First-principles data

We ran rev-vdW-DF2 on splitting of chemisorbed SiClCH3 into adsorbed SiCH3 and a chlorine adatom on Si-terminated TaSi2(10-12) and found that its Si-Cl bond length in the transition state (breaking bond) is 2.58 Å, its abs(ν$_{imag}$) at the TS, rigid slab is 127 cm^-1, its Q$_{ads}$^TS (Bader, net) is -0.40 e and its ZPE correction to E$_a$,fwd is -0.03 eV.